First-principles data

A Cl atom (in Cl5Ga2; bonded to Ga; accepting an H bond from O; Cl-Ga 2.20 Å; one of 2 alike) of the adsorbed product of the step O-H* + Ga2Cl6 → O-Ga2Cl5* + HCl on hydroxylated α-Al2O3(0001), with 15.3 bridging OH per nm² (coverage 0.73 per nm²) was studied in HSE06 ΔSCF on r2SCAN+rVV10 geometries (remark: its lab check passed, but had no case like this; the product may have lower forms), where its core-level Cl 2p3/2 binding energy (from the vacuum level of the adsorbate-free surface, calibrated to one measured line) equals 202.31 eV.